According to transition-state theory on optB88-vdW//r²SCAN+rVV10, the reaction O-[C5H13O2Si]* + Ru(EtCp)(dmpd) → O-Ru(EtCp)* + [C5H13O2Si]dmpd (Ru(EtCp)(dmpd) = (2,4-dimethylpentadienyl)(ethylcyclopentadienyl)ruthenium) at a full inhibitor layer of trimethoxy(propyl)silane (bound by Si(nPr)(OMe)3 + H* → SiC5H13O2* + CH4O; 2.8 per nm²), less one molecule per cell, on a-SiO₂ with a surface OH coverage of 4.1 per nm² (lateral cell area 1.45 nm², under 10 Pa of gas) (remark: not checked against measurements; a higher saddle may lie on the way; from a constrained structure, not a true saddle; one patch of a glass that a learned potential made; the slab has a lower form; with estimated vibrations) has a log10 of the forward rate constant from the adsorbed state (s⁻¹) at 250 °C of -16.1.
According to r²SCAN on r²SCAN+rVV10 geometries, an O atom (in C4H10AlO; bonded to C and Al, and to Ru of the surface) of reacted AlMe2(OiPr) (split into C4H10AlO (on Ru) and CH4 (with H from the slab, with no bond to the surface)) on Ru(0001), with a full layer of H in fcc hollows (coverage 0.99 per nm²) (remark: other products may be lower) has a Bader atomic charge q(O) in the electronic ground state of -1.34 e, a Q_Bader of O (final state, incl. core-hole charge) of -0.82 e and a screening electrons gained by the adsorbate with the core hole (Bader count, which overstates charge transfer) of 0.45.
At the r²SCAN on r²SCAN+rVV10 geometries level, a surface O atom (bonded to H and 2 Zn, and to Ga of the adsorbate; donating an H bond to Cl; 0.8 Å below the adsorbate-free surface's top heavy atom) beside reacted GaCl3 (split into Cl2Ga (on O) and Cl (on Zn)) on amorphous InGaZnO₄ surface at a coverage of 6.9 OH per nm² (coverage 0.86 × 10¹⁴ cm⁻²) (remark: one small patch, and a learned potential made the glass; the surface is metastable, as it has a lower form; other products may be lower) shows a Bader atomic charge q(O) in the electronic ground state of -1.32 e and a Q_Bader of O (final state, incl. core-hole charge) of -0.85 e.
At the rev-vdW-DF2 level, decomposition of adsorbed SiH₃SiH₂SiH₂ to adsorbed SiH₂SiH₂ and adsorbed SiH₃ on Ni/Si-terminated NiSi(111) (remark: not checked against measurements) shows a Δ_rE for separately adsorbed species of -1.15 eV.